MoSe2 on MoSSe was studied in r²SCAN+rVV10, where its E<sub>bind</sub> equals 17.4 meV/Å², its interlayer spacing equals 3.55 Å and its interface dipole equals 0.00516 eV.